HoErAg2Se4 (Cmm2); r²SCAN; first-neighbor distance r(Ag–Se) 2.70 Å; first-neighbor distance r(Er–Se) 2.83 Å; first-neighbor distance r(Ho–Se) 2.84 Å
cubic Zr$_6$FeCl$_{15}$ (Im-3m, no. 229); HSE; highest Fe on-site moment magnitude within atom-centered spheres 0.75 Bohr magnetons; highest Zr on-site moment magnitude within atom-centered spheres 0.13 Bohr magnetons
Na2InUCl8 (P2/m); r2SCAN+U; electron m* (∥ b) 0.54 m₀; m$_e$* (3° from [101]) 0.73 m₀; effective electron mass m*$_e$ (∥ [10−1]) 1.9 m₀
monoclinic SnPt$_3$Sb$_5$ (P2/m, no. 10); r²SCAN; average partial charge on platinum by Bader partitioning -0.96 e; average partial charge on tin by Bader partitioning 0.70 e; average partial charge on antimony by Bader partitioning 0.44 e
orthorhombic Al$_2$Ag$_9$Ba$_3$ (Immm, no. 71); r²SCAN; plasma frequency ω$_p$ 3.50 eV; root-mean-square Fermi velocity 4.99 ×10⁵ m/s; ρ·λ 22.0 ×10⁻¹⁶ Ω m²; minimum plasma energy ħω_p 2.56 eV; max. plasma freq. 4.16 eV; ρλ product along the best axis 16.5 ×10⁻¹⁶ Ω m²
orthorhombic ReThB$_4$ (Cmmm, no. 65); r²SCAN; principal EFG component V$_{zz}$ at the Th site 17.1 ×10²¹ V/m²; asymmetry parameter of the electric field gradient at Th 0.56; magnitude of the Th quadrupole coupling constant 1288 MHz; highest pure quadrupole resonance frequency of thorium 366 MHz; principal EFG component V$_{zz}$ at the Re site -2.80 ×10²¹ V/m²; asymmetry parameter of the electric field gradient at Re 0.89
CaLaNi6Pd2B2 (P6/mmm); r²SCAN; shear modulus 66.5 GPa; Young's modulus 174 GPa; lateral contraction ratio ν 0.31; density ρ 7.92 g/cm3; bulk modulus (K) 150 GPa; elastic anisotropy (universal index) 0.14
tetragonal AuPt$_4$Ca$_5$ (P4/mmm, no. 123); r²SCAN; hyperbolic bandwidth 0.00 eV; mean ε2 over 800–2500 nm (interband only, no Drude term) 39
monoclinic DyLa$_2$K$_3$Te$_6$ (C2/m, no. 12); HSE (remark: 4f levels left out); calculated energy gap 2.11 eV
triclinic BaNpO$_4$(OH)·H$_2$O (P-1, no. 2); r²SCAN; second-order elastic constant C$_{44}$ 23.6 GPa; second-order elastic constant C$_{55}$ 31.9 GPa; second-order elastic constant C$_{66}$ 18.6 GPa; second-order elastic constant C$_{14}$ -1.7 GPa; second-order elastic constant C$_{15}$ 14.4 GPa; second-order elastic constant C$_{16}$ 10.9 GPa
Sr2MnPt3As4 (P-4m2); r²SCAN; d ln M/d ln V 0.32; bulk modulus (K) 98.6 GPa
tetragonal ZnEuSb$_2$ (P4/nmm, no. 129); r2SCAN+rVV10; mean atomic volume 25.6 Å^3/atom